Simulation summary

OH-terminated amorphous SiO2 (4.1 OH nm⁻²), band of the C-C stretch of CH bonded to two C (mixed with the bend of CH bonded to two C; the 3rd highest in wavenumber of 4 such; one mode per cell) at the reacting site after the step O-H* + SiPh(OMe)3 → O-SiPh(OMe)2* + MeOH, 1.5 nm² per periodic cell by DFT (PBEsol) (remark: not checked against measurements; one small patch, and a learned potential made the glass; the product may have lower forms) -> out-of-plane IR intensity per cell 0.3 km/mol
clean Ir(111) surface, band of the C-C stretch of CH bonded to two C and Ru (the higher in wavenumber of 2 such; 2 modes per cell) at the reacting site after the step RuCp2 → Ru(C5H5)* + C5H5*, 1.0 nm² per periodic cell by DFT (PBEsol) (remark: not checked against measurements; the product may have lower forms) -> out-of-plane IR intensity per cell 0.3 km/mol
otherwise H-terminated Si(110), band of the bend of SiH bonded to two Cl and Si (the higher in wavenumber of 2 such; one mode per cell) at the reacting site after the step SiH2Cl2(g) → SiHCl2* + H* (at two bonded surface atoms (bare Si and bare Si)), 1.3 nm² per periodic cell by r²SCAN+rVV10 (remark: not checked against measurements; the product may have lower forms) -> out-of-plane IR intensity per cell 0.0 km/mol
OH-terminated amorphous InGaZnO4 (6.9 OH nm⁻²), band of the symmetric W-O stretch of O bonded to Ga and W (mixed with the Ga-O stretch of O bonded to Ga and W; one mode per cell) at the reacting site after the step O-H* + O-WF5* → (O)2WF4* + HF (earlier: WF6 binds at O-H and loses F as HF), 1.2 nm² per periodic cell by DFT (PBEsol) (remark: not checked against measurements; one small patch, and a learned potential made the glass; the product may have lower forms; rough, from few k-points) -> IR intensity per cell summed over both in-plane directions 630 km/mol
β-Si3N4(0001) surface terminated with 6.0 NH2 and 6.0 NH per nm², band of the wag of NH2 bonded to Hf (mixed with the bend of NH bonded to Hf and Si; one mode per cell) at the reacting site after the step N-H* + N-Hf(NH2)3* → (N)2Hf(NH2)2* + NH3 (earlier: HfCl4 binds at N-H and loses Cl as HCl, then NH3 replaces the grafted group's Cl with NH2, releasing HCl (three times)), 1.5 nm² per periodic cell by DFT (PBEsol) (remark: not checked against measurements; the product may have lower forms; less sure, as it couples to atoms that were held; rough, from few k-points) -> IR intensity per cell summed over both in-plane directions 23 km/mol
hydroxyl-terminated monoclinic HfO2(-111) with 2.3 terminal and 2.3 bridged OH per nm², band of the O-H stretch of hydrogen-bonded OH bonded to Ga and Hf (one mode per cell) at the reacting site after the step O-H* + GaEt3 → O-GaEt2* + C2H6, 1.3 nm² per periodic cell by rev-vdW-DF2 (remark: not checked against measurements; the product may have lower forms) -> out-of-plane IR intensity per cell 0.0 km/mol
amorphous Al2O3 with 7.2 OH per nm², band of the O-H stretch of OH bonded to Al (the higher in wavenumber of 2 such; one mode per cell) at the reacting site before the step O-H* + HfCl4 → O-HfCl3* + HCl, 1.1 nm² cell by rev-vdW-DF2 (remark: not checked against measurements; one small patch, and a learned potential made the glass; other bonds also changed, which the equation doesn't show) -> out-of-plane IR intensity per cell 5.3 km/mol
clean Cu(111) surface, band of the Mo-C stretch of C bonded to Mo and O (one mode per cell) at the reacting site after the step Mo(CO)6 → Mo(CO)5* + CO*, 0.9 nm² per periodic cell by DFT (PBEsol) (remark: not checked against measurements; the product may have lower forms) -> out-of-plane IR intensity per cell 0.1 km/mol
clean Mo(110) surface, band of the umbrella of CH3 bonded to N (one mode per cell) at the reacting site after the step NMe2* → NMe* + CH3* (earlier: NMe2 is adsorbed alone), 1.1 nm² per periodic cell by DFT (PBEsol) (remark: not checked against measurements; the product may have lower forms) -> out-of-plane IR intensity per cell 4.5 km/mol